Computed values

When an O atom (bonded to 2 Ga and 2 Zn at 1.86 to 2.24 Å) in low-density a-InGaZnO4 (ρ = 5.53 g/cm³) (quenched, defect-free, sample ID 6) is calculated with r2SCAN with semicore states (remark: such values missed their lab check; a learned potential made the glass), the ¹⁷O quadrupole coupling constant (C_Q) is -2.11 MHz.